DFT results

BiSb₃Se₃Te₃ (Cm), neutral Bi_{Sb} center (site 2 of 3), 30-atom supercell, referenced to the pure elements | PBE+D3(BJ) | defect formation energy -0.36 eV